Simulation summary

Task: estimate the GGA-PBEsol result for In diffusion along the Σ5 (310)[001] symmetric tilt grain boundary in fcc Rh (remark: the same calculation in r2SCAN missed its lab check).
Answer: energy of the substitutional In above the most stable state of In there 0.00 eV, energy of the pair of substitutional In and a vacancy on Rh sites above the most stable state of In there 1.03 eV and energy of the In interstitial or interstitialcy above the most stable state of In there 1.02 eV